IrNi5 in P-62m (+1.5% biaxial strain in the (0001) plane) was studied in HSE06 hybrid DFT, where its D(E) averaged from about 0.2 eV below to about 0.2 eV above E<sub>F</sub> equals 0.362 states/eV per atom, its spin polarization near the Fermi level equals -44.68 % and its maximum local spin moment equals 1.002 μ_B.
Within r2SCAN meta-GGA, Co<sub>6</sub>NiTa<sub>2</sub>V<sub>2</sub> in No. 156 ((0001) biaxial strain, ε<sub>∥</sub> = -4.5%, ε<sub>⊥</sub> = 0) is found to have a D(E) averaged from about 0.4 eV below to about 0.4 eV above E<sub>F</sub> of 0.714 states/eV per atom, a strain energy per atom of 103.1 meV per atom and a mean biaxial stress (tension positive) of -33.37 GPa.
Within rev-vdW-DF2, Sc3BiN in Pm-3m is found to have a volume per atom of 18.2 Å³ per atom.
CoF<sub>6</sub>Ir in P3 was studied in DFT (PBEsol), where its volume per atom equals 11.7 Å³ per atom.
SnGe<sub>2</sub>SiSe<sub>8</sub> in No. 81 (under biaxial strain of -1% in the (100) plane) was studied in WC, where its calculated direct gap E<sub>g</sub>,dir equals 1.695 eV.
V<sub>3</sub>AlN<sub>2</sub> in No. 194 was studied in SevenNet-l3i5 (machine-learned potential), where its G<sub>H</sub> equals 45.01 GPa, its isotropic Young's modulus in the Voigt–Reuss–Hill (VRH) scheme equals 124.8 GPa, its C<sub>11</sub> equals 227.3 GPa, its C<sub>12</sub> equals 152.4 GPa, its C<sub>13</sub> equals 160.2 GPa and its C<sub>33</sub> equals 246.9 GPa.
CuAlTe<sub>2</sub> in No. 122 (under biaxial strain of -3% in the (001) plane) was studied in B3LYP, where its calculated energy band gap equals 2.59 eV. In the lab, unstrained CuAlTe2 (I-42d) shows a band gap of 2.06 eV (approximate).
La<sub>4</sub>Y<sub>4</sub>SnGe<sub>3</sub>S<sub>2</sub> in No. 38 was studied in MACE-MPA-0 (machine-learned potential), where its frequency of the lowest Γ-point optical mode (negative values denote imaginary frequencies) equals -55.07 cm⁻¹.
Pd4AuAgSn4 in Pm was studied in DFT (PBEsol), where its Debye temperature derived from elastic moduli equals 205.1 K.
ZrNbCu<sub>2</sub>Sn<sub>4</sub> in No. 8 (at p = 16 GPa) was studied in r2SCAN+rVV10, where its calculated energy band gap equals 0.00 eV.
TlC<sub>4</sub>O<sub>2</sub>F<sub>2</sub> in No. 2 (uniaxial strain ε = -0.75% along [010]) was studied in r2SCAN meta-GGA, where its harmonic mean of the directional hole effective masses equals 2.767 m_e, its strain energy per atom equals 0.114 meV per atom and its applied uniaxial stress (σ > 0 for tension) equals -0.167 GPa.
Within DFT (PBEsol), Tl2PBi in I-42d (+3% shear strain between [001] and [110]) is found to have a calculated energy band gap of 0.00 eV.